When hexagonal Ba5Mg (P-62m, No. 189) is calculated with HISS+SOC, the density of states within about 0.2 eV of the Fermi energy is 0.985 states/eV per atom.
When hexagonal HfPd2Si (P63/mmc, No. 194) is calculated with r²SCAN, the density of states within about 0.2 eV of the Fermi energy is 0.626 states/eV per atom.
When tetragonal Hf6Ga2C (P4/mmm, No. 123) (same cell size and shape as Ti6Ga2C) is calculated with HSE06, the density of states within about 0.2 eV of the Fermi energy is 0.480 states/eV per atom.
We ran SCAN+rVV10 on tetragonal InRh2NiC (P4/mmm, No. 123) (same cell size and shape as MgRh2NiC) and found that its density of states within about 0.2 eV of the Fermi energy is 0.617 states/eV per atom and its largest on-site spin moment is 0.000 Bohr magnetons.
We ran TASK on tetragonal Zr2InAl (P4/mmm, No. 123) ((100) plane strained biaxially by +0.5%) and found that its density of states within about 0.2 eV of the Fermi energy is 0.580 states/eV per atom and its average Fermi velocity is 4.599 10⁵ m/s.
We ran LDA on cubic PdIn (Pm-3m, No. 221) (+1.6% [110] uniaxial strain) and found that its density of states within about 0.2 eV of the Fermi energy is 0.342 states/eV per atom, its average Fermi velocity is 10.09 10⁵ m/s, its strain energy is 0.974 meV atom⁻¹ and its uniaxial stress σ (positive in tension) is 1.616 GPa.
We ran r²SCAN on tetragonal CuRh4Ti5 (P4/mmm, No. 123) (remark: doubtful) and found that its density of states within about 0.2 eV of the Fermi energy is 1.068 states/eV per atom.
We ran r²SCAN on orthorhombic Mg2RuCd (Imm2, No. 44) (same cell size and shape as Mg2RuIn) and found that its density of states within about 0.2 eV of the Fermi energy is 0.516 states/eV per atom, its average Fermi velocity is 4.780 10⁵ m/s, its unscreened plasma energy averaged over polarisation directions is 4.523 eV and its orientationally averaged ρλ figure of merit is 12.63 10⁻¹⁶ Ω m².
We ran PBEsol on rhombohedral Cu3S2 (R32, No. 155) and found that its density of states within about 0.2 eV of the Fermi energy is 1.005 states/eV per atom.
When rhombohedral Y2ZnNi3 (R-3m, No. 166) is calculated with HSE06, the density of states within about 0.2 eV of the Fermi energy is 0.449 states/eV per atom, the arithmetic mean of the Voigt and Reuss shear moduli is 37.71 GPa, the Young's modulus (Voigt–Reuss–Hill average) is 100.8 GPa, the elastic stiffness c11 is 172.2 GPa, the elastic stiffness c12 is 50.51 GPa and the elastic stiffness c13 is 74.29 GPa.
When tetragonal Y2PSb (P4/mmm, No. 123) is calculated with LDA (VWN), the density of states within about 0.2 eV of the Fermi energy is 0.113 states/eV per atom.
When cubic ZrAuCuIn (F-43m, No. 216) is calculated with BEEF-vdW, the density of states within about 0.2 eV of the Fermi energy is 0.393 states/eV per atom, the average Fermi velocity is 6.040 10⁵ m/s, the unscreened plasma energy averaged over polarisation directions is 4.749 eV and the orientationally averaged ρλ figure of merit is 14.37 10⁻¹⁶ Ω m².
When tetragonal Sc2PSe (P4/mmm, No. 123) (same cell size and shape as Sc2AsSe) is calculated with rev-vdW-DF2, the density of states within about 0.2 eV of the Fermi energy is 0.410 states/eV per atom and the average Fermi velocity is 6.044 10⁵ m/s.
When γ''-NbNi3 (-0.5% [110] uniaxial strain) is calculated with r²SCAN, the density of states within about 0.2 eV of the Fermi energy is 0.395 states/eV per atom, the average Fermi velocity is 4.221 10⁵ m/s, the strain energy is 0.264 meV atom⁻¹ and the uniaxial stress σ (positive in tension) is -1.413 GPa.
We ran optB86b-vdW on epsilon-Cu3Sn (Pmmn, No. 59) ((001) plane strained biaxially by +0.8%) and found that its density of states within about 0.2 eV of the Fermi energy is 0.264 states/eV per atom.
When tetragonal MnRh2Al3 (P4/mmm, No. 123) (under biaxial strain of +3% in the (110) plane, other dimensions fixed) is calculated with r²SCAN+SOC, the density of states within about 0.2 eV of the Fermi energy is 0.319 states/eV per atom, the largest on-site spin moment is 3.254 Bohr magnetons and the largest orbital moment magnitude on any atom is 0.002 Bohr magnetons.
We ran MS0 on CaZn2Si2 (P63/mmc) (remark: doubtful) and found that its density of states within about 0.2 eV of the Fermi energy is 0.415 states/eV per atom.
When orthorhombic NbTa2W3 (Amm2, No. 38) is calculated with PBEsol, the density of states within about 0.2 eV of the Fermi energy is 0.682 states/eV per atom, the arithmetic mean of the Voigt and Reuss shear moduli is 83.73 GPa, the Young's modulus (Voigt–Reuss–Hill average) is 226.5 GPa, the unscreened plasma energy averaged over polarisation directions is 7.293 eV, the orientationally averaged ρλ figure of merit is 7.210 10⁻¹⁶ Ω m² and the Poisson's ratio ν_H in the Hill approximation is 0.352.
We ran SOGGA11 on epsilon-Fe2N-type V2C and found that its density of states within about 0.2 eV of the Fermi energy is 0.594 states/eV per atom, its arithmetic mean of the Voigt and Reuss shear moduli is 118.8 GPa, its Young's modulus (Voigt–Reuss–Hill average) is 302.2 GPa, its elastic stiffness c11 is 380.8 GPa, its elastic stiffness c12 is 158.0 GPa and its elastic stiffness c13 is 126.2 GPa.
We ran PBEsol on orthorhombic SnGe5C2 (Cmm2, No. 35) (pressure: 2 GPa) (remark: doubtful: the cell's symmetry or starting geometry may have kept it from a lower structure) and found that its density of states within about 0.2 eV of the Fermi energy is 0.210 states/eV per atom.
We ran r²SCAN+rVV10 on hexagonal Y3RuAl3Sn2 (P-62m, No. 189) (same cell size and shape as Sc3RuAl3Sn2) and found that its density of states within about 0.2 eV of the Fermi energy is 0.335 states/eV per atom.
We ran r²SCAN on tetragonal RhNiSi2 (P4mm, No. 99) and found that its density of states within about 0.2 eV of the Fermi energy is 0.315 states/eV per atom, its average Fermi velocity is 5.413 10⁵ m/s, its unscreened plasma energy averaged over polarisation directions is 4.744 eV, its ab-plane unscreened plasma frequency is 4.519 eV, its intraband plasma energy for polarisation parallel to the c axis is 5.162 eV and its orientationally averaged ρλ figure of merit is 13.54 10⁻¹⁶ Ω m².
We ran PBEsol on orthorhombic SrCaPt2Mg (Imm2, No. 44) and found that its density of states within about 0.2 eV of the Fermi energy is 0.418 states/eV per atom, its arithmetic mean of the Voigt and Reuss shear moduli is 32.23 GPa, its Young's modulus (Voigt–Reuss–Hill average) is 83.87 GPa, its Poisson's ratio ν_H in the Hill approximation is 0.301, its polycrystalline P-wave velocity is 3.784 km s⁻¹ and its S-wave velocity of the polycrystalline material is 2.019 km s⁻¹.
We ran mBEEF on HfRhPdZn (I-4m2) (on the lattice of HfRhNiZn) and found that its density of states within about 0.2 eV of the Fermi energy is 0.268 states/eV per atom and its average Fermi velocity is 7.242 10⁵ m/s.
We ran LDA (VWN) on CaY2InC (P4/mmm) and found that its density of states within about 0.2 eV of the Fermi energy is 0.970 states/eV per atom.
When hexagonal TiWGe (P-62m, No. 189) is calculated with HSE03, the density of states within about 0.2 eV of the Fermi energy is 0.574 states/eV per atom.
When orthorhombic MnPt5 (Cmmm, No. 65) is calculated with PBEsol+SOC, the density of states within about 0.2 eV of the Fermi energy is 1.048 states/eV per atom, the largest on-site spin moment is 3.698 Bohr magnetons and the largest orbital moment magnitude on any atom is 0.030 Bohr magnetons.
When trigonal InAl3N2As2 (P3m1, No. 156) is calculated with revTPSS, the density of states within about 0.2 eV of the Fermi energy is 0.070 states/eV per atom.
When tetragonal TaFePtPd (I-4m2, No. 119) ((001) plane strained biaxially by -2%) is calculated with r²SCAN, the density of states within about 0.2 eV of the Fermi energy is 0.662 states/eV per atom, the average Fermi velocity is 3.054 10⁵ m/s, the spin polarization ratio near the Fermi energy is -58.88 %, the largest on-site spin moment is 2.588 Bohr magnetons, the strain energy is 13.01 meV atom⁻¹ and the average in-plane stress (σ_xx + σ_yy)/2 (tensile > 0) is -7.367 GPa.
When tetragonal InRu2Al3 (P4/mmm, No. 123) is calculated with r²SCAN+rVV10, the density of states within about 0.2 eV of the Fermi energy is 0.199 states/eV per atom.
When cubic MgRhPdZn (F-43m, No. 216) is calculated with LDA, the density of states within about 0.2 eV of the Fermi energy is 0.308 states/eV per atom and the average Fermi velocity is 6.609 10⁵ m/s.
When tetragonal MoAl4 (I4/m, No. 87) is calculated with LDA, the density of states within about 0.2 eV of the Fermi energy is 0.509 states/eV per atom.